| Compound | Space group | Case | Method | Result |
|---|---|---|---|---|
| YAuSi (yttrium gold silicide) | P6₃mc | (10-12)-oriented surface | RPBE | dissociative adsorption barrier of gas-phase NH₃ (RPBE) 0.27 eV; ΔE‡(NH₃* dissociation, RPBE) 1.08 eV; ETS for NH₃ dissociation in RPBE 0.27 eV; RPBE E_ads(NH₃, molecular) -0.81 eV; RPBE energy of NH₃ fragments coadsorbed on neighboring sites -0.82 eV |
| TlGeON | Pca2₁ | - | HSE06+D3 | magnetic moment per atom 0.00 μB/atom |